Simulation summary

## the reaction CH3CH2CH2* → CH3CH2CH* + H* on Si-terminated C54-TiSi2(111)
harmonic transition-state theory on optB88-vdW//rev-vdW-DF2 results
remark: the same calculation in rev-vdW-DF2 missed its lab check on barriers
log10 of the rate constant of the forward reaction in s⁻¹ at 200 °C: 4.5
log10 of the rate constant of the forward reaction in s⁻¹ at 300 °C: 6.0
log10 of the rate constant of the forward reaction in s⁻¹ at 400 °C: 7.0
log10 of the reverse reaction rate per site in s⁻¹ at unit coverages and 300 °C: 8.6

## amorphous SiO2 with 4.1 OH per 100 Å² of surface, reaction O-[C2H6ClSi]* + MoCl5 → O-MoCl4* + [C2H6ClSi]Cl at a full inhibitor layer of dichlorodimethylsilane (bound by SiMe2Cl2 + H* → SiC2H6Cl* + HCl; 2.8 per nm²), less one molecule per cell,, A = 1.45 nm² per cell
optB88-vdW//r2SCAN+rVV10 results
remark: not checked against measurements; from a constrained structure, not a true saddle; one patch of a glass that a learned potential made; the slab has a lower form; the true top may be higher
ΔETS (vs. separated reactants): 0.43 eV
barrier height measured from the adsorbed state: 1.29 eV

## gaseous BMe2(NH2), name: aminodimethylborane
r2SCAN-D4//ωB97X-D3(BJ) results
remark: not checked against measurements
adiabatic ionisation potential (AIP): 9.32 eV

## polar orthorhombic (Pca21) HfO2, single-domain (011) epitaxial film at -1% in-plane biaxial strain, 1 ∥ long axis, 3 ∥ polarization defined relative to the fluorite phase
DFT-r2SCAN results
remark: not checked against measurements
stiffness tensor element c11: 431 GPa
stiffness tensor element c22: 435 GPa
stiffness tensor element c33: 421 GPa
stiffness tensor element c23: 143 GPa
stiffness tensor element c13: 130 GPa
stiffness tensor element c12: 169 GPa

## V_O near the Al2O3/4H-SiC(0001) interface, 5.9 Å from the Si-face 4H-SiC (0001) interface (interface 1) into the amorphous Al2O3, bonded to 3 Al
HISS results
remark: one site in one model; a metastable level in HSE06; includes a wider rearrangement of the stack; not converged with the cell's size; the same calculation in HSE06 missed its lab check
thermodynamic transition level ε(+1/0) relative to the 4H-SiC valence band maximum: 1.81 eV

## surface-fluorinated wurtzite ZnO(10-10), θ(F) = 11.9 nm⁻², ligand transfer F* + CCl4 → Cl* + CFCl3, which hands Cl to a top Zn atom (originally bonded to 4 F and 1 O), surface area of 1.34 nm² per cell
r2SCAN+rVV10 results
remark: the product has a lower form; the surface is metastable, as it has a lower form
ZPE correction to the reaction energy (separated reactants → separated products): 0.04 eV

## beta-gallia [#12], oxygen-site arsenic, O site type: 4 × Ga at mean 2.01 Å, spin polarization 0 μB at q = +3 and 1 μB at q = +2, metastable minimum used for q = +2
DFT-HSE06 results
remark: it has rearranged away from the named sites; one charge is never the lowest (negative U); the host also self-traps holes; from an extrapolated curve; such barriers missed their lab check, and real ones can be far lower
Marcus-theory energy barrier to hole capture, initial charge +2: 0.42 eV

## free-standing ZrO2 slab (parent phase: polar orthorhombic Pca21, orientation: (001), cation layers: 6), polar axis c, 1×2 cell, with 2 × (OH⁻ added on the positive face and H⁺ added on the negative face), doped with 1 Al for Zr and 1 interstitial H per 53 Å² cell, dopants in the outermost cation layer at the polarization's positive face
r2SCAN+rVV10 results
remark: not checked against measurements
dissolution energy of aluminium from α-alumina and H2O, with monoclinic ZrO2 as by-product: -0.875 eV per Al